formula, system, theory, remark, nearest-neighbor distance from the molecule's Ru to surface H [Å], Bader charge of the adsorbate [e]
"amorphous WO3 with an OH density of 4.1 nm⁻², as a model of native W oxide", "(2,4-dimethylpentadienyl)(ethylcyclopentadienyl)ruthenium adsorbed, lateral cell area: 1.46 nm²", r²SCAN+rVV10, one patch of a glass that a learned potential made, 2.22, 0.19